DFT results

Ni3Te2 [No. 11] was studied in r2SCAN+rVV10, where its intermediate-to-maximum principal plasma frequency ratio equals 0.93, its planar-surface αs equals 43 %, its visible light transmittance of a film 200 nm thick equals 0.00 %, its plasmonic FOM (−Re ε/Im ε) at 555 nm equals 0.16, its reflectance at 555 nm equals 44 % and its polarised reflectance contrast ΔR at 555 nm equals 8 points. Within r2SCAN, Mg7Ag2 [No. 164] is found to have an electrical resistivity of a square nanowire 8 nm wide at room temperature (r2SCAN, with any SOC correction) of 21.0 μΩ-cm, an electron Drude lifetime τD at room temperature from r2SCAN, with spin–orbit correction if any of 15.8 fs, a phonon-limited electrical resistivity at 77 K from the Ziman formula of 1.34 μΩ-cm, a r2SCAN plasma energy including any spin-orbit correction of 6.41 eV, a (1/ρ)(dρ/dT) of the phonon-limited resistivity at room temperature in r2SCAN with any SOC correction of 0.359 % per K and a ratio of worst-direction to best-direction resistivity in r2SCAN, after any SOC correction of 1.55. a FeAl4Si(110) slab [No. 140] (spin-paired calculation) was studied in r2SCAN, where its γ_surf equals 1.3 J/m^2. Si2BP [No. 122] (temperature: 300, mass of: B, mass: 28.1) was studied in Boltzmann equation in r2SCAN, with B's mass set to 28.1, where its directionally averaged κL at room temperature from the r2SCAN phonon BTE with one element's mass altered equals 127.11 W/mK, its maximum directional κL at room temperature from the r2SCAN phonon Boltzmann transport equation with one element's mass modified equals 127.95 W/mK, its κ_lat along the lowest-conductivity axis (T = 300 K, BTE, r²SCAN, mass of one atomic species changed) equals 125.43 W/mK, its ratio of κph along the most conductive direction to that along the least conductive at room temperature with one element assigned a different mass (Boltzmann transport, r²SCAN meta-GGA) equals 1.02, its κ_lat (avg., isotopically pure, 300 K, r2SCAN-BTE, mass of one element modified) equals 146.41 W/mK and its r²SCAN BTE mode-averaged phonon linewidth normalized by frequency at room temperature with mass substitution on one element equals 0.20 %. cubic Laves phase LaAl2 [No. 227] was studied in r2SCAN+rVV10, where its mass per unit volume equals 4.80 g cm⁻³, its formation energy with respect to competing phases equals -73 meV per atom, its E_coh equals 4.45 eV atom⁻¹ and its total density of states (TDOS) at EF equals 0.61 per eV per atom. In experiments on it, the density is 4.74 g/cm³ (X-ray density). Within r2SCAN, V8InC4 [No. 12] is found to have a bulk resistivity at room temperature of 96 μΩ-cm. CsNdMnS3 [No. 63] was studied in Boltzmann equation in r2SCAN+rVV10 (remark: without scattering by spins), where its ratio of largest to smallest principal lattice thermal conductivity at room temperature from the phonon Boltzmann equation at the r²SCAN level equals 3.36, its minimum principal component of κph(300 K) from the BTE at the r²SCAN level equals 0.79 W/mK and its direction-averaged lattice thermal conductivity κL at room temperature from dispersion-corrected r2SCAN equals 1.73 W/mK. Fe9Ti7O24 [No. 1] was studied in r2SCAN+U, where its modulus of rigidity equals 56 GPa and its E-modulus equals 154 GPa. SrWN3 [No. 14] (temperature: 300) was studied in r2SCAN, where its max. principal κL (300 K, BTE, r2SCAN) equals 4.32 W/mK, its mean κ_lat at room temperature with no phonon–isotope scattering (r2SCAN phonon BTE) equals 3.42 W/mK, its four-phonon scattering fraction for heat-carrying modes at room temperature from the Boltzmann transport equation with r2SCAN equals 7.3 %, its Λ at κ_cum/κL = 0.5 (r2SCAN phonon BTE, 300 K) equals 15.5 nm, its lattice thermal conductivity along the a axis at room temperature from the Boltzmann transport equation with r2SCAN equals 3.00 W/mK and its b-axis lattice thermal conductivity at room temperature from the Boltzmann transport equation with r2SCAN equals 2.92 W/mK. alpha-Pt2Si was studied in r2SCAN, quasi-harmonic to first order, where its r²SCAN orientation-averaged coefficient of linear thermal expansion at room temperature equals 8.2 ppm/K, its linear thermal expansivity α averaged from 300 K to 1000 K using the r2SCAN meta-GGA equals 8.7 ppm/K, its r2SCAN Grüneisen parameter γ at room temperature equals 2.19 and its (∂P/∂T)_V at room temperature (r2SCAN) equals 5.41 MPa/K. Within r2SCAN, CaZr4N5 [I4/m] is found to have a mass per unit volume of 6.39 g cm⁻³, a formation energy with respect to competing phases of 25 meV per atom, an E_coh of 6.74 eV atom⁻¹ and a total density of states (TDOS) at EF of 0.25 per eV per atom. Zn3Al2Te6 [C2] was studied in r2SCAN, where its volume equals 30 Å3/atom. a Zr5AlSn2(211) slab [No. 140] was studied in PBEsol, where its vacuum work function equals 3.4 eV. Ta2Sn [No. 139] was studied in r2SCAN, for the best-conducting or the mean polarisation, where its ħω at interband Im ε = 1 (best-conducting or mean polarization) equals 0.31 eV. Within r2SCAN+rVV10, CdP2 [No. 98] is found to have a mass per unit volume of 4.38 g cm⁻³, a formation energy with respect to competing phases of 10 meV per atom and an E_coh of 2.97 eV atom⁻¹. Measurements on CdP2 (α, Pna21) find a density of 4.19 g/cm³ (single crystal, directly measured density). Within r2SCAN, a LaRhGe2(110) slab [No. 63] is found to have a vacuum work function of 3.1 eV. Er2CuGe4O12 [No. 2] was studied in Boltzmann equation in r2SCAN (remark: without scattering by spins), where its ratio of largest to smallest principal lattice thermal conductivity at room temperature from the phonon Boltzmann equation at the r²SCAN level equals 1.38, its minimum principal component of κph(300 K) from the BTE at the r²SCAN level equals 3.51 W/mK and its directionally averaged lattice contribution to the thermal conductivity at room temperature (DFT, r2SCAN) equals 4.25 W/mK. an A15 V3Au(221) slab was studied in r2SCAN, where its γ_surf equals 2.4 J/m^2. SrTl7 [Fm-3m] was studied in r2SCAN, where its incompressibility equals 33 GPa. Sc2SiS [No. 63] was studied in r2SCAN, where its Λ at κ_cum/κL = 0.5 (r2SCAN phonon BTE, 300 K) equals 32.5 nm and its four-phonon scattering fraction for heat-carrying modes at room temperature from the Boltzmann transport equation with r2SCAN equals 10.7 %. VRu4Ga3 [No. 166] (spin-orbit: if heavy) was studied in r2SCAN, where its electrical resistivity of a square nanowire 8 nm wide at room temperature (r2SCAN, with any SOC correction) equals 32.6 μΩ-cm. Y3NiGa10 [Pmmm] was studied in r2SCAN, where its magnetization M equals 0.0 μB/atom. Ta2Cr3Al [No. 166] was studied in r2SCAN, where its mass per unit volume equals 10.78 g cm⁻³, its formation energy with respect to competing phases equals 75 meV per atom, its E_coh equals 5.07 eV atom⁻¹ and its total density of states (TDOS) at EF equals 0.56 per eV per atom. Within r2SCAN, Cu2CdSnTe3S [Cm] is found to have a r2SCAN electronic dielectric constant of 13.40.